Computed values

formula  symmetry  system  theory  result  experiment
GaSbP6  R3m  Zn substituting for Ga, under +2% of biaxial strain in the (0001) plane (on the ordered crystal's own axes), 1 in 4  PBEsol  a 7.413 angstrom; c-axis lattice parameter 9.594 angstrom; mean dopant-site bond length (CN = 6) 2.733 angstrom; volumetric strain based on volume per atom -0.058 %  -
MnP-type CrP  -  -  PET-OMat-S (machine-learned potential)  E_f -0.56 eV per atom  formation enthalpy = -106.7 kJ/mol (298 K)
ordered Mg0.5Cd0.5S  R3m  -  PBE  a 4.112 angstrom; c-axis lattice parameter 20.10 angstrom  -
Ba3TaTi2O9  Cmmm  neutral vacancy on the Ba sublattice (VBa) (site 1 of 2), supercell of 30 atoms  PBEsol  DOS within ~0.4 eV of EF 0.000 states/eV per atom  -
SnSiO4  Pmn21  (100) surface, 7.4 Å film  HSE06@PBE  ionisation energy 7.85 eV  -
CdAs  -  slab cut parallel to the (010) plane, approx. thickness 8 Å, Sb instead of the outermost As  PBE+D4  theoretical energy gap 0.47 eV  -
(010) PdAg2ZnAl4 surface  Amm2  d_slab = 5.9 Å  PBEsol  average nearest-neighbor distance ⟨dNN⟩ 2.527 angstrom; film thickness (nucleus to nucleus) 5.158 angstrom; separation of the closest pair of atoms 2.463 angstrom  -
HfAgGa2  P4/mmm  Pt dopant on an Ag site (PtAg), with 12.5% platinum  PBE  DOS within ~0.4 eV of EF 0.377 states/eV per atom  -